{"compound": "tetragonal LaZnSbO", "space_group": "P4/nmm", "system": "at 300 K", "method": "DFT (r2SCAN)", "frequency at 50% cumulative lattice thermal conductivity [cm^-1]": 51, "frequency at 90% cumulative lattice thermal conductivity [cm^-1]": 304}
{"compound": "Ga7AlP8", "space_group": "F-43m", "system": "at 600 K", "method": "DFT (r2SCAN)", "frequency at 50% cumulative lattice thermal conductivity [cm^-1]": 55, "frequency at 90% cumulative lattice thermal conductivity [cm^-1]": 101}
{"compound": "monoclinic Sr3Si2As4", "space_group": "C2/c", "system": "at 600 K", "method": "r2SCAN+rVV10", "frequency at 50% cumulative lattice thermal conductivity [cm^-1]": 47, "frequency at 90% cumulative lattice thermal conductivity [cm^-1]": 114}
{"compound": "marcasite LiO2", "space_group": "Pnnm", "system": "at 300 K", "method": "DFT (r2SCAN)", "frequency at 50% cumulative lattice thermal conductivity [cm^-1]": 120, "frequency at 90% cumulative lattice thermal conductivity [cm^-1]": 273}
{"compound": "La3CoGaS7", "space_group": "P63", "system": "at 300 K", "method": "DFT (r2SCAN)", "frequency at 50% cumulative lattice thermal conductivity [cm^-1]": 34, "frequency at 90% cumulative lattice thermal conductivity [cm^-1]": 75}
{"compound": "orthorhombic CrSbSe3", "space_group": "Pnma", "system": "at 300 K", "method": "r2SCAN+rVV10", "frequency at 50% cumulative lattice thermal conductivity [cm^-1]": 46, "frequency at 90% cumulative lattice thermal conductivity [cm^-1]": 120}
{"compound": "orthorhombic Rb2S2", "space_group": "Immm", "system": "at 300 K", "method": "r2SCAN+rVV10", "frequency at 50% cumulative lattice thermal conductivity [cm^-1]": 30, "frequency at 90% cumulative lattice thermal conductivity [cm^-1]": 56}
{"compound": "orthorhombic CoRu", "space_group": "Pmma", "system": "at 600 K", "method": "DFT (r2SCAN)", "frequency at 50% cumulative lattice thermal conductivity [cm^-1]": 149, "frequency at 90% cumulative lattice thermal conductivity [cm^-1]": 211}
{"compound": "monoclinic Ca6SeS5", "space_group": "C2/m", "system": "at 600 K", "method": "DFT (r2SCAN)", "frequency at 50% cumulative lattice thermal conductivity [cm^-1]": 73, "frequency at 90% cumulative lattice thermal conductivity [cm^-1]": 178}
{"compound": "orthorhombic Gd2SiO4Te", "space_group": "Pbcm", "system": "at 300 K", "method": "DFT (r2SCAN)", "frequency at 50% cumulative lattice thermal conductivity [cm^-1]": 59, "frequency at 90% cumulative lattice thermal conductivity [cm^-1]": 169}
{"compound": "Mn2Fe(CN)6", "space_group": "P-31m", "system": "at 300 K", "method": "DFT (r2SCAN)", "frequency at 50% cumulative lattice thermal conductivity [cm^-1]": 56, "frequency at 90% cumulative lattice thermal conductivity [cm^-1]": 146}
{"compound": "CrAsSe", "space_group": "P213", "system": "at 600 K", "method": "DFT (r2SCAN)", "frequency at 50% cumulative lattice thermal conductivity [cm^-1]": 66, "frequency at 90% cumulative lattice thermal conductivity [cm^-1]": 126}